{"formula": "corundum-type indium sesquioxide(0001) surface", "sg": "No. 167", "case": "12.1 Å film", "experiment": "In2O3 (Ia-3): electron affinity 4.5 eV", "xc": "LAK", "electron affinity (EA) [eV]": 4.48}
{"formula": "ordered Al0.5Ga0.5N(100) surface", "sg": "No. 115", "case": "4.7 Å film", "xc": "GGA-PBE", "electron affinity (EA) [eV]": 3.91}
{"formula": "ordered Sc0.5Ga0.5N(11-20) surface", "sg": "No. 156", "case": "8.5 Å film", "xc": "GGA-PBE", "electron affinity (EA) [eV]": 2.58}
{"formula": "monoclinic sodium azide(100) surface", "case": "8.9 Å film", "xc": "DFT-LDA", "electron affinity (EA) [eV]": 1.80}
{"formula": "GeC", "sg": "P-6m2", "case": "sheet, 3 layers", "xc": "DFT-LDA", "electron affinity (EA) [eV]": 3.85}
{"formula": "InGaBAs3(11-20) surface", "sg": "No. 156", "case": "3.9 Å film", "xc": "GGA-PBEsol", "electron affinity (EA) [eV]": 3.93}
{"formula": "HgTe", "sg": "F-43m", "case": "(110) surface, 11.5 Å film", "experiment": "HgTe (F-43m): electron affinity 5.5 eV", "xc": "GGA-PBEsol", "electron affinity (EA) [eV]": 4.46}
{"formula": "lonsdaleite (carbon)", "case": "(0001) slab, 18.7 Å film, hydrogen-capped", "xc": "LAK", "electron affinity (EA) [eV]": 0.52}